Calculated properties

When H₂O₂ + Cd(OH)(TeH)(H₂O)₂ → H₂O + Cd(OH)(OTeH)(H₂O)₂ (in water) (1 M undissociated species in pure water, implicit solvent only) is calculated with r²SCAN-D4/SMD//B3LYP-D4 (remark: checked against only a few measurements), the Gibbs free energy of reaction at 25 °C is -151.8 kJ/mol.
When a Ga atom (bonded to 1 O at 1.89 Å and 3 N at 1.91 to 2.00 Å; bonded to the added O; 1.3 Å into the GaN from the interface at the N face (000-1) of GaN) at an N dangling bond (backed by three Ga) with O in place of the N (charge 0; 1.0 Å into the GaN from the interface at the N face (000-1) of GaN) in a stack of GaN with SiO₂ films on its polar faces is calculated with PBEsol ΔSCF on HSE06 geometries (remark: atoms' shifts narrowly missed their lab check; one small model of the interface), the EB(Ga 2p) − ⟨EB⟩(Ga 2p inside defect-free GaN) is 0.60 eV, the initial-state component of the Ga 2p binding-energy shift, referenced to the average peak position inside the pristine GaN is 0.33 eV and the final-state shift ΔE_fin(Ga 2p) relative to the defect-free GaN interior mean is 0.27 eV.